r2SCAN predicts that an O atom (bonded to 2 Ga and 1 Zn; to 1 In, 2 Ga and 1 Zn without the defect; 3.11 Å from the defect) at an O vacancy holding one H (charge -1; as H on metal; the missing O was bonded to 2 In and 1 Zn; nearest metals In at 1.6 Å, In at 1.8 Å, Zn at 2.2 Å, Zn at 2.6 Å and In at 3.4 Å) in InGaZnO₄ (amorphous, low density, 5.24 g/cm³) (remark: such values missed their lab check; a learned potential made the glass; metals trap two of the electrons, and in HSE06 such forms are almost never as stable as charge +1) has a C_Q (e²qQ/h) of ¹⁷O of 4.29 MHz and a quadrupole asymmetry parameter η of 0.69.